{"compound": "polar orthorhombic ZrO2 (Pca2₁) with C on 1.56% of anion sites, charge-compensated by vacancies on 1.56% of O sites", "system": "stress-free, Zr32CO62 cell", "method": "DFT-LDA", "remark": "not checked against measurements", "Hill-averaged bulk modulus [GPa]": 230, "G_H [GPa]": 101}
{"compound": "ZrO2 (polar orthorhombic, Pca2_1) with Sr on 3.12% of cation sites and O-site vacancies of which 1.56% of O sites are compensating and 1.56% uncompensated", "system": "stress-free, one quasi-random Zr31SrO62 cell", "method": "DFT-LDA", "remark": "not checked against measurements", "Hill-averaged bulk modulus [GPa]": 211, "G_H [GPa]": 99}
{"compound": "tetragonal P42/nmc Hf0.5Zr0.5O2 with Y and W substituting 6.25% and 3.12% of the cations, respectively", "system": "stress-free, one quasi-random Zr15Hf14Y2WO64 cell", "method": "r²SCAN+rVV10", "remark": "not checked against measurements", "Hill-averaged bulk modulus [GPa]": 186, "G_H [GPa]": 63}